isolated system of one neutral rhodium atom and one neutral silver atom, lowest electronic state found, relative to the separate atoms by scalar-relativistic LDA (remark: not checked against measurements) => pair potential V(r) at r = 2.4 Å -2.514 eV
RuAl (Pm-3m), Ti on Ru's site by optB86b-vdW on r2SCAN geometries (remark: not checked against measurements) => heat of solution of titanium (references: bulk Ti and bulk Ru) 0.06 eV
gas-phase reaction BH3 + HF → BH2F + H2 by r2SCAN-D4//PBE0-D3(BJ) (remark: not checked against measurements; the barrier from the reactants' complex may be much higher) => ΔH^‡ at 298 K for one step, referenced to isolated reactants 13.5 kJ/mol
4H-SiC (P63mc), Cu on C's site, on the 2a site with 4 Si neighbours at a mean 1.89 Å by G0W0 from r2SCAN + r2SCAN relaxation energies (remark: less sure for a partly filled d or f shell; a charge may not be stable; the host's gap may be too narrow; not converged with the cell's size; not checked against measurements) => (−1/−2) thermodynamic transition level above the valence band edge 3.13 eV
MoO2(CH3)I on Mo(110) by RPBE//rev-vdW-DF2 (remark: the same calculation in rev-vdW-DF2 missed its lab check) => ΔE_f (vs. Mo(s), CH4(g), HI(g), H2O(g), H2(g)) -2.20 eV
the gas-phase dissociative electron attachment e⁻ + Ru(PhEt)(cod) → Ru(cod)⁻ + PhEt, PhEt: ethylbenzene, cod: 1,5-cyclooctadiene by B2GP-PLYP-D3(BJ)//ωB97X-D3(BJ) (remark: not checked against measurements) => E_th (thermochemical, 0 K) 2.86 eV
α-quartz SiO2 (P3_221), Li_i, net spin 1 μB at charge 0 and 0 μB at charge -1 by DD-r2SCAN (remark: one charge is never the lowest (negative U)) => configuration-coordinate difference ΔQ between the q = 0 and q = -1 equilibrium geometries 11.65 amu^½ Å, peak atomic displacement for the 0/-1 charge-state pair 1.47 Å
β′-MgAg, r2SCAN structure by LAK => ballistic-limit conductance per cross-sectional area, current crossing the (001) plane 0.793 ×10¹⁵ S/m², ballistic-limit conductance per cross-sectional area, current crossing the (110) plane 0.798 ×10¹⁵ S/m², ballistic-limit conductance per cross-sectional area, current crossing the (111) plane 0.850 ×10¹⁵ S/m²
CH3Cl on W(110) by r2SCAN+rVV10//rev-vdW-DF2 (remark: the same calculation in rev-vdW-DF2 missed its lab check on binding energies) => Gibbs free energy change on adsorption (harmonic) at 200 °C and 10 Pa 0.32 eV, Gibbs free energy change on adsorption (harmonic) at 300 °C and 10 Pa 0.53 eV, Gibbs free energy change on adsorption (harmonic) at 400 °C and 10 Pa 0.74 eV
Al3Sc (Pm-3m), interstitial O, under 1 bar each of H2O and H2, if no compound forms by RPBE on rescaled r2SCAN geometries (remark: not checked against measurements; beyond the dilute limit, so only a formal value) => log10 of the equilibrium concentration of dissolved O in atoms per host atom at 100 °C 2.2, log10 of the equilibrium concentration of dissolved O in atoms per host atom at 400 °C 0.4, log10 of the equilibrium concentration of dissolved O in atoms per host atom at 800 °C -0.3
free-standing (011) slab of polar orthorhombic (Pca21) HfO2 with 8 cation layers, polar axis c, with 1 × (O added as a peroxide) on each face per 37 Å² cell by r2SCAN on r2SCAN+rVV10 geometries (remark: not checked against measurements) => energy of the parent bulk crystal relative to the bulk monoclinic (P21/c) phase 61.7 meV per cation
TiN(100) (clean surface), Si atom (bonded to O and 3 C) of intact adsorbed SiMe3(OEt), coverage 0.86 per nm² by PBEsol ΔSCF on r2SCAN+rVV10 geometries (remark: not checked against measurements; the hole is probably overscreened in this small cell) => core-level Si 2p3/2 binding-energy shift (relative to Si bonded to O and 3 C in gaseous SiMe3(OEt), after adding the adsorbate-free surface's work function) -0.69 eV
interstitial hydrogen in amorphous In2O3 by DD-PBE0 (remark: a learned potential made the glass; not checked against measurements; some of its traps are shallow in r2SCAN, and may ionise in a larger cell) => site-to-site spread (1σ) in the energy of an OH group next to two trapped electrons, referenced to the hydride, for charge state -1 0.49 eV
gaseous NbH4⁻, triplet, anion of: niobium tetrahydride by r2SCAN-D4//ωB97X-D3(BJ) (remark: the singlet is spin-contaminated, so the true gap is probably about twice this) => E(singlet) − E(triplet) 0.46 eV
(Al, F) co-doped rutile TiO2 with 1 Al replacing Ti and 1 F replacing O in 16 formula units, lowest arrangement found, stress-free, space group Cm, the ideal rutile cell's axes a ≤ b, single domain at 0 K and fixed strain by GGA-PBEsol (remark: the same calculation in r2SCAN+rVV10 missed its lab check; the cell is polar, so this may be a frozen ferroelectric's response; undoped rutile TiO2 comes out much too soft) => smallest principal static dielectric constant ε_s,min 181, intermediate principal static dielectric constant 217, largest principal static dielectric constant 540
gaseous cyclo[CH2CH2CH2CH2CH2CH2CHCH], 10 Pa in 100 Pa of N2 by unimolecular rate theory on ωB97M(2)//PBE0-D3(BJ) (remark: the same calculation in ωB97M-V missed its lab check on main-group rates; faster routes may be missing) => common logarithm of the total one-step unimolecular decomposition rate constant, in s⁻¹, at 100 °C -26.6, common logarithm of the total one-step unimolecular decomposition rate constant, in s⁻¹, at 200 °C -18.3, common logarithm of the total one-step unimolecular decomposition rate constant, in s⁻¹, at 300 °C -12.8, common logarithm of the total one-step unimolecular decomposition rate constant, in s⁻¹, at 400 °C -8.9, thermal decomposition temperature, defined by k = 0.01 s⁻¹ for total one-step unimolecular decomposition 685 °C
adsorbed Mo(HCl)(NH2)Cl3 on β-phase Mo2N(001) with a mixed Mo–N termination by rev-vdW-DF2 => nearest-neighbour distance from adsorbate Mo to surface Mo 2.85 Å, minimum adsorbate–surface Cl–Mo distance 2.47 Å, minimum adsorbate–surface N–Mo distance 2.13 Å, longest Mo-Cl bond length in the adsorbate 2.75 Å, adsorbate Cl–H bond length 1.30 Å, adsorbate Mo–N bond length 2.09 Å
gas-phase electron-impact dissociative ionization Mo(allyl) + e⁻ → allyl⁺ + Mo + 2e⁻ by PBE0-D3(BJ)//ωB97X-D3(BJ) (remark: not checked against measurements) => E_th (thermochemical, 0 K) 9.91 eV
Si(111), with one H on each top Si atom, etch step (*Si)3SiH + H2O(g) + H2O(g) → (*Si)2SiH(OH) + *SiH + H2O(g) (H2O breaking the Si-Si back bond, with a second H2O as the proton's relay), 1.15 nm² cell by transition-state theory on ωB97M-V//r2SCAN+rVV10 with a CCSD(T) cluster correction (remark: r2SCAN+rVV10 missed its lab check on barriers) => log10 of the first-order rate constant in s⁻¹ for reaction of the adsorbed reactant at 25 °C -32.8, log10 of the first-order rate constant in s⁻¹ for reaction of the adsorbed reactant at 250 °C -14.7, log10 of the first-order rate constant in s⁻¹ for reaction of the adsorbed reactant at 600 °C -5.1
a single Nb adatom on two layers of pseudomorphic Nb on Ta(110) by GGA-PBEsol (remark: not checked against measurements; functionals disagree on its spin; the added element's arrangement is assumed) => minimum activation energy for surface diffusion by hopping 0.260 eV
Si(CH3)3(OC(CH3)(CHC(CH3)(O)))/Co(0001) adsorption system by detailed balance with unit sticking on rev-vdW-DF2 (remark: this method missed its lab check on binding energies) => base-10 logarithm of the desorption rate constant in s⁻¹ at 200 °C 0.3, base-10 logarithm of the desorption rate constant in s⁻¹ at 300 °C 3.9, base-10 logarithm of the desorption rate constant in s⁻¹ at 400 °C 6.4
gaseous HfCp2Cl⁻, singlet, anion of: chlorobis(cyclopentadienyl)hafnium by PBE0-D3(BJ)//ωB97X-D3(BJ) => E(triplet) − E(singlet) 0.13 eV
rutile-type TiO2 with 2 substitutional Al on the Ti sublattice and 1 vacancy on the O sublattice per 8-formula-unit cell, lowest arrangement found, (001) film at +1% biaxial strain, space group Cm by LDA (remark: not checked against measurements) => computed energy band gap 2.13 eV
an isolated pair of neutral Mo and Cd atoms, lowest electronic state found, relative to the separate atoms by scalar-relativistic r2SCAN (remark: not checked against measurements) => pair potential V(r) at r = 2.4 Å 0.404 eV, pair potential V(r) at r = 2.6 Å -0.147 eV, pair potential V(r) at r = 2.8 Å -0.347 eV
amorphous oxide of In and Ga in the atomic ratio 3:1, O atom (bonded to 1 In and 2 Ga; 2.87 Å from the defect) at interstitial H (charge -1; as H on metal; nearest metals In at 1.8 Å, In at 2.0 Å, Ga at 2.4 Å, In at 2.9 Å and In at 3.5 Å) by r²SCAN (remark: not checked against measurements; a learned potential made the glass; usually not the lowest form at this charge; includes a lasting rearrangement of the glass; without the cell's charged background, about 0.2 eV higher per unit of positive charge; with the core hole its sign may differ) => O 1s binding energy shift without final-state effects, relative to the O average in the defect-free film 0.56 eV, initial-state O 1s core-level shift (CLS) from the same atom's binding energy in the pristine structure 0.23 eV
amorphous oxide of In and Zn in the atomic ratio 1:3, O atom (bonded to 1 In and 3 Zn; 2.77 Å from the defect) at an O vacancy holding one H (charge -1; as H on metal; the missing O was bonded to 2 In and 2 Zn; nearest metals Zn at 1.8 Å, In at 2.0 Å, In at 2.3 Å, Zn at 2.4 Å and Zn at 3.3 Å) by LAK on r2SCAN geometries (remark: such values missed their lab check; a learned potential made the glass; it may ionize in a larger cell; metals trap two of the electrons, and in HSE06 such forms are almost never as stable as charge +1) => C_Q (e²qQ/h) of ¹⁷O 3.61 MHz
NH3 adsorbed on Hf/N-terminated HfN(100) by rev-vdW-DF2 (remark: the program warned about an electronic state) => ΔZPE of adsorption 0.08 eV, net adsorbate charge (Bader partitioning of the electron density) -0.03 e, adsorption-induced work function change at a coverage of one adsorbate per 1.03 nm² -0.31 eV, highest adsorbate normal-mode frequency (harmonic approximation) 3399 cm^-1
N in place of one Ni atom in the top plane of the ferromagnetic Ni(111) surface, N relaxes off the site by rev-vdW-DF2 (remark: this method missed its lab check on pure metals; metastable, as the impurity lies lower away from the site) => E_f(N_Ni) vs. NH3(g) − 3/2 H2(g) and FM solid Ni 1.75 eV, ΔE_seg (this site minus the equivalent site at 4.0 Å depth) -0.87 eV
amorphous InGaZnO4, O atom (bonded to 3 In; 3.66 Å from the defect) at an O vacancy holding one H (charge +1; as H on metal; the missing O was bonded to 2 In and 1 Ga; nearest metals Ga at 1.9 Å, In at 2.1 Å, In at 2.7 Å, In at 3.5 Å and In at 3.6 Å) by LAK on r2SCAN geometries (remark: such values missed their lab check; a learned potential made the glass) => C_Q (e²qQ/h) of ¹⁷O 4.11 MHz
Co(tmeda)Cl2 adsorbed on Co/Si-terminated CoSi(100) precovered with 16.6 Si per nm², 1.56 nm² cell, tmeda: tetramethylethylenediamine by optB88-vdW//rev-vdW-DF2 (remark: the same calculation in rev-vdW-DF2 missed its lab check on clean surfaces; the surface itself rearranges; the layer rearranges into a lower form than its reference; an adsorbed state may be short-lived; it binds differently on the clean surface) => change in E_ads with respect to the pristine surface (positive = less strongly bound) 0.61 eV
(10-11)-oriented, silicon-terminated hexagonal MoSi2 with an atomic oxygen overlayer, 1.07 nm² cell by optB88-vdW//rev-vdW-DF2 (remark: not checked against measurements; the surface itself rearranges) => average formation energy per adsorbate with respect to O2 gas, 11.2 adsorbates/nm² -3.77 eV, average formation energy per adsorbate with respect to O2 gas, 13.1 adsorbates/nm² -3.77 eV, average formation energy per adsorbate with respect to O2 gas, 15.0 adsorbates/nm² -3.74 eV, average formation energy per adsorbate with respect to O2 gas, 21.6 adsorbates/nm² -3.67 eV
NH2/NH-terminated β-Si3N4(0001) (6.0 NH2 nm⁻², 6.0 NH nm⁻²), band of the antisymmetric deformation of CH3 bonded to N (mixed with the umbrella of CH3 bonded to N; 8 modes per cell) at the reacting site after the step N-H* + SiMe2(NMe2)2 → N-SiMe(NMe2)2* + CH4, 1.5 nm² cell by GGA-PBEsol (remark: not checked against measurements; the product may have lower forms; rough, from few k-points) => IR intensity per cell summed over both in-plane directions 78 km/mol